compound, case, theory, remark, result
wurtzite Al0.67Sc0.33N with Mg on 2.08% of the cation sites and Si on 2.08% of the cation sites, "stress-free, one quasi-random Al30Sc16SiMgN48 cell", r2SCAN+rVV10, -, "average Born effective charge of Al perpendicular to the c axis 2.64 e; Z*_33(Al), mean, with axis 3 along c 2.77 e; average Born effective charge of Sc perpendicular to the c axis 2.98 e; Z*_33(Sc), mean, with axis 3 along c 3.24 e; average Born effective charge of Mg perpendicular to the c axis 1.83 e; Z*_33(Mg), mean, with axis 3 along c 1.91 e"
tetragonal P42/nmc HfO₂ co-doped with Al on 3.12% of cation sites and H on 1.56% of anion sites, "stress-free, Hf₃₁AlO₆₃H SQS supercell, one configuration", r2SCAN+rVV10, "the tetragonal cell is distorted, and is tetragonal only on average", mean Born effective charge on Al atoms 3.25 e; mean Born effective charge on Hf atoms 5.18 e; mean Born effective charge on O atoms -2.58 e; mean Born effective charge on H atoms -0.95 e